{"formula": "V2GaS4", "sg": "I4_1/amd", "case": "+2% [110] uniaxial strain, lateral dimensions fixed", "xc": "DFT-HSE06", "remark": "doubtful: the run may have ended in a false, metastable or unconverged electronic or spin state", "density of states within about 0.4 eV of the Fermi level [states/eV per atom]": 0.178}
{"formula": "Pd8InSn2", "sg": "C2/m", "xc": "DFT-PBEsol", "density of states within about 0.4 eV of the Fermi level [states/eV per atom]": 0.456, "shear modulus (Hill average) [GPa]": 39.81, "Young's modulus (Hill average) [GPa]": 110.2, "Poisson's ratio (Hill average)": 0.384, "longitudinal speed of sound in a polycrystal [km/s]": 4.320, "transverse speed of sound in a polycrystal [km/s]": 1.873}
{"formula": "VWS3Se", "sg": "P3m1", "case": "P = 4 GPa", "xc": "HSE06+D3(BJ)", "density of states within about 0.4 eV of the Fermi level [states/eV per atom]": 0.080, "spin polarisation near the Fermi level [%]": 2.57, "largest spin moment on one atom [μB]": 1.095}
{"formula": "Ga6SeTe8", "sg": "P3m1", "xc": "rev-vdW-DF2", "density of states within about 0.4 eV of the Fermi level [states/eV per atom]": 0.456}
{"formula": "Cd4Cu2S5O", "sg": "C2/m", "case": "P = 5 GPa", "xc": "v2-sregTM", "density of states within about 0.4 eV of the Fermi level [states/eV per atom]": 0.194}
{"formula": "ScBi3Ru2O9", "sg": "C2/m", "case": "P = 10 GPa", "xc": "DFT-HSE06", "density of states within about 0.4 eV of the Fermi level [states/eV per atom]": 0.070, "spin polarisation near the Fermi level [%]": -65.61, "largest spin moment on one atom [μB]": 0.698}
{"formula": "Nb3Ti2Se7Te3", "sg": "P3m1", "xc": "vdW-DF2", "density of states within about 0.4 eV of the Fermi level [states/eV per atom]": 0.552}
{"formula": "Zr2Ni12Si7", "sg": "P-3", "case": "-1.2% biaxial strain in the (11-20) plane", "xc": "DFT-HSE06", "density of states within about 0.4 eV of the Fermi level [states/eV per atom]": 0.335, "energy relative to the unstrained cell [meV/atom]": 3.091, "mean in-plane stress, positive in tension [GPa]": -3.565}
{"formula": "Fe2InSi", "sg": "P4/mmm", "case": "FM state", "xc": "vdW-DF-cx", "density of states within about 0.4 eV of the Fermi level [states/eV per atom]": 0.982, "spin polarisation near the Fermi level [%]": -37.72, "largest spin moment on one atom [μB]": 0.692}
{"formula": "NiSiP2", "sg": "P-4m2", "case": "C222-ordered", "xc": "BEEF-vdW", "density of states within about 0.4 eV of the Fermi level [states/eV per atom]": 0.414}
{"formula": "Y3Ga3Zn2N2", "sg": "R-3m", "case": "cell parameters taken from Y3Sc3Zn2N2", "xc": "DFT-HSE06", "density of states within about 0.4 eV of the Fermi level [states/eV per atom]": 0.505}
{"formula": "Ta2Ir5RuGe4", "sg": "I4/mmm", "case": "(001) in-plane biaxial strain of +0.8%", "xc": "r2SCAN+SOC", "density of states within about 0.4 eV of the Fermi level [states/eV per atom]": 0.462}
{"formula": "ScNi7O12", "sg": "Im-3", "xc": "DFT-r2SCAN", "density of states within about 0.4 eV of the Fermi level [states/eV per atom]": 0.343, "spin polarisation near the Fermi level [%]": -13.75, "largest spin moment on one atom [μB]": 0.879}
{"formula": "Ti3W2Rh", "sg": "P4/mmm", "xc": "DFT-PBEsol", "density of states within about 0.4 eV of the Fermi level [states/eV per atom]": 0.954}
{"formula": "Ti2Ni2SiGe", "sg": "P2_1/m", "case": "P = 8 GPa", "xc": "DFT-PBEsol", "remark": "doubtful: the average over energy may be far from the value at the Fermi level itself, and can even change the other way", "density of states within about 0.4 eV of the Fermi level [states/eV per atom]": 0.497}
{"formula": "Cr4Al11", "sg": "P-1", "case": "uniaxial strain ε = +2.4% along [100]", "xc": "DFT-PBEsol", "density of states within about 0.4 eV of the Fermi level [states/eV per atom]": 0.556, "spin polarisation near the Fermi level [%]": -23.40, "largest spin moment on one atom [μB]": 1.573, "energy relative to the unstrained cell [meV/atom]": 4.386, "uniaxial stress, positive in tension [GPa]": 4.179}